KRa2Nb3O10 (Cmcm) / HSE06 / magnetic moment 0.0 μB/atom
tantalum arsenide (I4₁md) / r2SCAN / magnetic moment 0.0 μB/atom
anhydrite (calcium sulfate) / r2SCAN0 / magnetic moment 0.0 μB/atom
ScICl3 (C2/m) / r2SCAN+rVV10 / magnetic moment 0.0 μB/atom